{"formula": "a shorted capacitor of wurtzite Al0.86Sc0.14N (0001) between N-ended WN(0001) electrodes", "case": "8 cation planes thick, ordered alloy with zigzag chains of the rarer cation, NiAs-type WN strained to fit the film, abrupt single-domain model, at the interface that the polarization points toward", "xc": "r2SCAN+rVV10", "remark": "not checked against measurements; an electrode reconstructed", "density of atomic contacts across the interface between film-side Al and electrode-side N [per nm²]": 9.9, "closest Al(film)···N(electrode) contact [Å]": 1.97, "avg. contact length, film Al to electrode N [Å]": 2.04, "density of atomic contacts across the interface between film-side Sc and electrode-side N [per nm²]": 4.9, "closest Sc(film)···N(electrode) contact [Å]": 2.30, "avg. contact length, film Sc to electrode N [Å]": 2.31}